First-principles data

Calculations on Sr2Mg4BiSb3 [Amm2] with PBEsol+D3(BJ) yield a theoretical band gap of 0.00 eV.

With DFT-HSE06, we obtain for RbCsS [F4̄3m] a theoretical band gap of 2.91 eV.

Calculations on BaMg₂O₃ [Immm] (+0.8% (100) biaxial strain) with PBE0 yield a theoretical band gap of 5.43 eV.

With DFT-HSE06, we obtain for NaCdGaTe₃ [Cm] a theoretical band gap of 1.30 eV.

Calculations on Co5Ge [P2/m] with DFT-HSE06 yield a theoretical band gap of 0.00 eV.

With r2SCAN+SOC, we obtain for HfIn [P4/nmm] a theoretical band gap of 0.00 eV.

With MS1, we obtain for Ag2SnCdCl6 [R3] a theoretical band gap of 2.85 eV.

In experiments on SrSnO3 (Pnma), the band gap is 3.93 eV. With HISS, we obtain for SrSnO₃ (strontium stannate) [Cmcm] a theoretical band gap of 5.12 eV.

Calculations on MoPd₂Zn [I4/mmm] with DFT-HSE06 yield a theoretical band gap of 0.00 eV.

With DD-r2SCANH, we obtain for AuAlS₂ [C2/c] (+1.5% biaxial (001) strain at constant perpendicular cell length) a theoretical band gap of 1.89 eV.

Calculations on BaCdBiH [P3m1] (fixed BaMgBiH cell) with DD-RSH-CAM yield a theoretical band gap of 0.98 eV.

Calculations on MoWO₅ [Amm2] with DFT-r2SCAN yield a theoretical band gap of 0.00 eV.

Calculations on Ti₃MoN₂ [Imma] with HSE12+SOC yield a theoretical band gap of 0.00 eV.

With DFT-HSE06, we obtain for VRuCoSi₃ [R3m] (at 3 gigapascals) a theoretical band gap of 0.00 eV.

Calculations on Ca₂IrH₅ [I4mm] with HSE12s yield a theoretical band gap of 1.55 eV.

With r2SCAN+D3(BJ), we obtain for In₃Te₄ [R3̄m] (-0.5% (0001) biaxial strain) a theoretical band gap of 0.00 eV.